At the PET-OMAD-S (machine-learned potential) level, half-Heusler TiRhSb shows a Hill shear modulus of 51.67 GPa, an E$_{VRH}$ of 137.5 GPa, a c$_{11}$ of 198.3 GPa, a c$_{12}$ of 104.0 GPa, a c$_{44}$ of 54.92 GPa and a Poisson's ratio (Hill) of 0.331. At the MACE-MPA-0 (machine-learned potential) level, Sc$_{3}$TiSn$_{2}$N$_{2}$ (space group P3m1, no. 156) shows a Hill shear modulus of 72.02 GPa, an E$_{VRH}$ of 176.8 GPa, a c$_{11}$ of 206.4 GPa, a c$_{12}$ of 68.81 GPa, a c$_{13}$ of 53.86 GPa and a c$_{33}$ of 207.9 GPa. According to r²SCAN, SbLaO3 (space group R3m) has a Hill shear modulus of 15.00 GPa, an E$_{VRH}$ of 41.05 GPa, a highest zone-center phonon frequency of the computed cell of 713.3 cm⁻¹, a Poisson's ratio (Hill) of 0.368, a polycrystalline longitudinal sound velocity of 3.797 km s⁻¹ and a transverse elastic wave velocity in the polycrystal of 1.736 km s⁻¹. According to MACE-MPA-0 (machine-learned potential), Sr$_{2}$ScPO$_{6}$ (space group Fm-3m, no. 225) has a Hill shear modulus of 106.9 GPa, an E$_{VRH}$ of 261.4 GPa, a Poisson's ratio (Hill) of 0.223, a polycrystalline longitudinal sound velocity of 7.683 km s⁻¹, a transverse elastic wave velocity in the polycrystal of 4.587 km s⁻¹ and a θ$_{D}$ from elastic constants of 672.6 K. According to PET-OMAD-S (machine-learned potential), ordered Cd$_{0.75}$Zn$_{0.25}$Te (space group P-4m2, no. 115) has a Hill shear modulus of 15.62 GPa, an E$_{VRH}$ of 41.67 GPa, a c$_{11}$ of 66.12 GPa, a c$_{12}$ of 22.88 GPa, a c$_{13}$ of 36.23 GPa and a c$_{33}$ of 54.25 GPa. At the GGA-PBEsol level, NaK$_{2}$F$_{3}$ (space group I4/mmm, no. 139) shows a Hill shear modulus of 19.87 GPa, an E$_{VRH}$ of 50.11 GPa, a c$_{11}$ of 59.41 GPa, a c$_{12}$ of 29.43 GPa and a c$_{13}$ of 15.61 GPa. At the GGA-PBEsol level, Be5MgS4Te2 (space group P3m1) shows a Hill shear modulus of 39.83 GPa, an E$_{VRH}$ of 101.0 GPa, a c$_{11}$ of 129.4 GPa, a c$_{12}$ of 43.59 GPa and a c$_{13}$ of 35.41 GPa. According to GGA-PBEsol, KLiTa2O6 (space group Pmm2) has a Hill shear modulus of 94.46 GPa, an E$_{VRH}$ of 240.3 GPa, a Poisson's ratio (Hill) of 0.272, a polycrystalline longitudinal sound velocity of 6.728 km s⁻¹ and a transverse elastic wave velocity in the polycrystal of 3.765 km s⁻¹. At the PET-OMAD-S (machine-learned potential) level, Sn5CdS6 (space group C2/m) shows a Hill shear modulus of 21.44 GPa, an E$_{VRH}$ of 57.40 GPa, a Poisson's ratio (Hill) of 0.338, a polycrystalline longitudinal sound velocity of 4.032 km s⁻¹, a transverse elastic wave velocity in the polycrystal of 1.992 km s⁻¹ and a θ$_{D}$ from elastic constants of 234.1 K. At the GGA-PBEsol level, CdZn$_{3}$Pb$_{2}$O$_{8}$ (space group R-3m, no. 166) shows a Hill shear modulus of 33.66 GPa, an E$_{VRH}$ of 93.61 GPa, a c$_{11}$ of 199.8 GPa, a c$_{12}$ of 116.3 GPa, a c$_{13}$ of 106.5 GPa and a c$_{33}$ of 223.4 GPa. At the SevenNet-l3i5 (machine-learned potential) level, Li$_{3}$Lu$_{3}$ZnAg$_{2}$ (space group P-6, no. 174) shows a Hill shear modulus of 16.92 GPa, an E$_{VRH}$ of 45.99 GPa, a highest zone-center phonon frequency of the computed cell of 418.4 cm⁻¹, an energy of mixing ΔE$_{mix}$ (reference states: LiLuZn and LiLuAg, both in space group P-62m) of -13.35 meV per atom, a Poisson's ratio (Hill) of 0.359 and a polycrystalline longitudinal sound velocity of 3.222 km s⁻¹. At the GGA-PBEsol level, Sr$_{4}$Au$_{4}$Bi$_{3}$Sb (space group P-43m, no. 215) shows a Hill shear modulus of 20.38 GPa, an E$_{VRH}$ of 54.21 GPa, a highest zone-center phonon frequency of the computed cell of 144.3 cm⁻¹, an energy of mixing ΔE$_{mix}$ (reference states: SrAuBi and SrAuSb, both in space group F-43m) of 1.156 meV per atom, a Poisson's ratio (Hill) of 0.330 and a polycrystalline longitudinal sound velocity of 2.981 km s⁻¹. According to SevenNet-0+D3(BJ) (machine-learned potential), CaTlO$_{6}$I (space group P312, no. 149) has a Hill shear modulus of 36.26 GPa, an E$_{VRH}$ of 95.72 GPa, a c$_{11}$ of 180.2 GPa, a c$_{12}$ of 107.5 GPa, a c$_{13}$ of 48.75 GPa and a c$_{33}$ of 97.08 GPa. At the PET-MAD-S 1.6 (machine-learned potential) level, KAlSbH (space group R3m) shows a Hill shear modulus of 16.74 GPa, an E$_{VRH}$ of 41.75 GPa, a c$_{11}$ of 64.46 GPa, a c$_{12}$ of 20.54 GPa, a c$_{13}$ of 9.62 GPa and a c$_{33}$ of 45.70 GPa. At the PET-OMAD-S (machine-learned potential) level, Ca$_{2}$AuP (space group R3m, no. 160) shows a Hill shear modulus of 18.55 GPa, an E$_{VRH}$ of 48.38 GPa, a c$_{11}$ of 65.67 GPa, a c$_{12}$ of 33.58 GPa, a c$_{13}$ of 26.88 GPa and a c$_{33}$ of 65.13 GPa. According to PET-OMAD-S+D3(BJ) (machine-learned potential), SnGeSi2O8 (space group P2/m) has a Hill shear modulus of 145.2 GPa, an E$_{VRH}$ of 366.2 GPa, a Poisson's ratio (Hill) of 0.261, a polycrystalline longitudinal sound velocity of 8.889 km s⁻¹, a transverse elastic wave velocity in the polycrystal of 5.054 km s⁻¹ and a θ$_{D}$ from elastic constants of 800.0 K. At the PET-OMAD-S (machine-learned potential) level, BaCaAuP (space group F-43m, no. 216) shows a Hill shear modulus of 17.85 GPa, an E$_{VRH}$ of 47.73 GPa, a c$_{11}$ of 98.77 GPa, a c$_{12}$ of 23.62 GPa, a c$_{44}$ of 10.29 GPa and a Poisson's ratio (Hill) of 0.337. At the GGA-PBEsol level, La6Ga2NO (space group Fm-3m) shows a Hill shear modulus of 41.77 GPa, an E$_{VRH}$ of 105.5 GPa, a c$_{11}$ of 148.2 GPa, a c$_{12}$ of 37.23 GPa, a c$_{44}$ of 34.50 GPa and a Poisson's ratio (Hill) of 0.263. According to PET-OMat-S (machine-learned potential), Au$_{2}$InGaO$_{4}$ (space group Pmma, no. 51) has a Hill shear modulus of 41.12 GPa, an E$_{VRH}$ of 111.3 GPa, a Poisson's ratio (Hill) of 0.354, a polycrystalline longitudinal sound velocity of 4.359 km s⁻¹, a transverse elastic wave velocity in the polycrystal of 2.073 km s⁻¹ and a θ$_{D}$ from elastic constants of 288.5 K. At the GGA-PBEsol level, In$_{3}$GaAsSb$_{3}$ (space group Pm, no. 6) shows a Hill shear modulus of 22.80 GPa, an E$_{VRH}$ of 58.86 GPa, a Poisson's ratio (Hill) of 0.290, a Vickers hardness H$_{V}$ from an empirical formula of 3.443 GPa, a polycrystalline longitudinal sound velocity of 3.701 km s⁻¹ and a transverse elastic wave velocity in the polycrystal of 2.011 km s⁻¹. According to PET-MAD-S 1.6 (machine-learned potential), CsInBiH (space group P3m1, no. 156) has a Hill shear modulus of 12.44 GPa, an E$_{VRH}$ of 31.19 GPa, a c$_{11}$ of 49.51 GPa, a c$_{12}$ of 14.33 GPa, a c$_{13}$ of 11.33 GPa and a c$_{33}$ of 26.42 GPa. According to PET-OMAD-S (machine-learned potential), Zn$_{7}$S$_{2}$Se$_{3}$Te$_{2}$ (space group R3m, no. 160) has a Hill shear modulus of 27.13 GPa, an E$_{VRH}$ of 70.76 GPa, a c$_{11}$ of 102.6 GPa, a c$_{12}$ of 40.87 GPa, a c$_{13}$ of 35.71 GPa and a c$_{33}$ of 111.8 GPa. At the MACE-MPA-0 (machine-learned potential) level, Ce$_{2}$O$_{2}$Te (space group P-3m1, no. 164) shows a Hill shear modulus of 46.77 GPa, an E$_{VRH}$ of 117.1 GPa, a c$_{11}$ of 123.4 GPa, a c$_{12}$ of 43.27 GPa, a c$_{13}$ of 56.27 GPa and a c$_{33}$ of 155.5 GPa. At the GGA-PBEsol level, BaCa$_{3}$Pd (space group Pm-3m, no. 221) shows a Hill shear modulus of 11.74 GPa, an E$_{VRH}$ of 30.45 GPa, a c$_{11}$ of 46.08 GPa, a c$_{12}$ of 14.38 GPa, a c$_{44}$ of 9.59 GPa and a Poisson's ratio (Hill) of 0.297.